Calculated properties

Task: estimate the DFT-r2SCAN result for pyrochlore Sn2Ho2O7.
Answer: mean Bader charge (Ho) 2.25 e, mean Bader charge (Sn) 2.58 e and mean Bader charge (O) -1.38 e

Task: estimate the DFT-r2SCAN result for intermetallic Ca2Cu2Zn15 [R-3m].
Answer: mean Bader charge (Ca) 1.36 e, mean Bader charge (Cu) -0.20 e and mean Bader charge (Zn) -0.16 e

Q: What does r2SCAN+rVV10 give for MgCl2·12H2O [P21/c]?
A: The mean Bader charge (Mg) is 1.79 e, the mean Bader charge (O) is -1.27 e, the mean Bader charge (H) is 0.62 e and the mean Bader charge (Cl) is -0.75 e.

Q: What does DFT-r2SCAN give for C14 Os2Nd?
A: The mean Bader charge (Nd) is 1.48 e and the mean Bader charge (Os) is -0.74 e.

Q: What does r2SCAN+rVV10 give for mercury thallium oxide (Hg3Tl4O2) [C2/m]?
A: The mean Bader charge (Hg) is -0.06 e, the mean Bader charge (Tl) is 0.61 e and the mean Bader charge (O) is -1.12 e.

Task: estimate the DFT-r2SCAN result for intermetallic Mg6Rh5Pd [Cmmm].
Answer: mean Bader charge (Mg) 1.58 e, mean Bader charge (Rh) -1.61 e and mean Bader charge (Pd) -1.43 e

Task: estimate the DFT-r2SCAN result for barium zinc tin oxide (BaZn3Sn4O12) [Im-3].
Answer: mean Bader charge (Ba) 1.54 e, mean Bader charge (Zn) 1.35 e, mean Bader charge (Sn) 2.57 e and mean Bader charge (O) -1.32 e

Task: estimate the DFT-r2SCAN result for Ba2In2O5 [Ima2].
Answer: mean Bader charge (Ba) 1.56 e, mean Bader charge (In) 1.84 e and mean Bader charge (O) -1.36 e

Task: estimate the DFT-r2SCAN result for intermetallic La8Co3Rh2 [C2/m].
Answer: mean Bader charge (La) 1.00 e, mean Bader charge (Co) -1.49 e and mean Bader charge (Rh) -1.78 e

Q: What does DFT-r2SCAN give for intermetallic MgCu4Zn8 [I4/m]?
A: The mean Bader charge (Mg) is 1.57 e, the mean Bader charge (Cu) is -0.48 e and the mean Bader charge (Zn) is 0.04 e.

Q: What does r2SCAN+rVV10 give for Ba3Si2N2 [P21/m]?
A: The mean Bader charge (Ba) is 1.30 e, the mean Bader charge (Si) is 0.11 e and the mean Bader charge (N) is -2.07 e.

Task: estimate the DFT-r2SCAN result for europium silver molybdenum oxide (EuAgMo2O8) [I-4].
Answer: mean Bader charge (Ag) 0.86 e, mean Bader charge (Eu) 2.18 e, mean Bader charge (Mo) 2.75 e and mean Bader charge (O) -1.07 e

Q: What does r2SCAN+rVV10 give for Ag4Sn3Te8 [R-3m]?
A: The mean Bader charge (Ag) is 0.18 e, the mean Bader charge (Sn) is 0.88 e and the mean Bader charge (Te) is -0.42 e.

Task: estimate the DFT-r2SCAN result for intermetallic Zr3V2Ga6 [Pmmn].
Answer: mean Bader charge (Zr) 1.33 e, mean Bader charge (V) 0.56 e and mean Bader charge (Ga) -0.85 e

Q: What does DFT-r2SCAN give for La4Cu3Ag [Pmm2]?
A: The mean Bader charge (La) is 1.15 e, the mean Bader charge (Cu) is -1.11 e and the mean Bader charge (Ag) is -1.25 e.

Task: estimate the r2SCAN+U result for Ni2O5P [Pnma].
Answer: mean Bader charge (Ni) 1.46 e, mean Bader charge (P) 3.89 e and mean Bader charge (O) -1.36 e

Task: estimate the DFT-r2SCAN result for zinc sulfide (ZnS) [P3m1].
Answer: mean Bader charge (Zn) 0.97 e and mean Bader charge (S) -0.97 e

Task: estimate the DFT-r2SCAN result for ScRhPdAl [F-43m].
Answer: mean Bader charge (Sc) 1.61 e, mean Bader charge (Rh) -1.69 e, mean Bader charge (Pd) -1.38 e and mean Bader charge (Al) 1.46 e

Task: estimate the DFT-r2SCAN result for intermetallic V6NiGa [Pm-3].
Answer: mean Bader charge (V) 0.44 e, mean Bader charge (Ni) -1.44 e and mean Bader charge (Ga) -1.20 e

Task: estimate the DFT-r2SCAN result for intermetallic V3PdAg [I4mm].
Answer: mean Bader charge (V) 0.37 e, mean Bader charge (Pd) -0.70 e and mean Bader charge (Ag) -0.40 e

Task: estimate the DFT-r2SCAN result for intermetallic La4CoBi [C2/c].
Answer: mean Bader charge (La) 0.86 e, mean Bader charge (Co) -1.83 e and mean Bader charge (Bi) -1.61 e

Task: estimate the DFT-r2SCAN result for intermetallic Ta2Ga3Al3 [P-4m2].
Answer: mean Bader charge (Ta) -0.06 e, mean Bader charge (Ga) -0.64 e and mean Bader charge (Al) 0.69 e

Task: estimate the DFT-r2SCAN result for yttrium nickel arsenide (Y2NiAs2) [P63/mmc].
Answer: mean Bader charge (Y) 1.78 e, mean Bader charge (Ni) -0.47 e and mean Bader charge (As) -1.55 e

Q: What does DFT-r2SCAN give for intermetallic Fe3RhAl4 [P4/mmm]?
A: The mean Bader charge (Fe) is -1.43 e, the mean Bader charge (Rh) is -2.23 e and the mean Bader charge (Al) is 1.63 e.